First-principles data

Calculations on the Ba-La-Au compound BaLaAu₁₀ (space group Pmmm) with r2SCAN yield a color coordinate L* of 77, a CIELAB a* of 9, a b* of 11 and a C*ab of 15.